Calculated properties

rev-vdW-DF2 run on Ga2In2SeTe3 in #156, neutral gallium-on-indium antisite (Ga_In) (site 2 of 2), simulation box of 32 atoms finished: mean outward shift of the defect site's first shell of neighbours = -0.139 Å, largest shift of a host atom = 0.189 Å
r²SCAN run on AlAuNb in #107, neutral aluminum vacancy defect (Vac_Al), simulation box of 27 atoms finished: mean outward shift of the defect site's first shell of neighbours = -0.041 Å, largest shift of a host atom = 0.094 Å
HSE06 run on BiInO4 in #13, neutral oxygen vacancy defect (Vac_O) (next to 2 Bi and 1 In), simulation box of 24 atoms finished: mean outward shift of the defect site's first shell of neighbours = 0.067 Å, largest shift of a host atom = 0.237 Å
r²SCAN run on Ga4NPAs2 in #38, neutral arsenic-on-gallium antisite (As_Ga) (next to 2 As and 2 P), simulation box of 32 atoms finished: mean outward shift of the defect site's first shell of neighbours = 0.044 Å, largest shift of a host atom = 0.371 Å